{"compound": "WSi2", "space_group": "I4/mmm", "system": "C11b-type, [110] tensile loading, transverse and shear stresses relaxed", "method": "DFT-r2SCAN", "remark": "past the first instability in r2SCAN", "W-Si bond length (most elongated bond of this type) under a tensile strain of 27.5% [Å]": 3.162}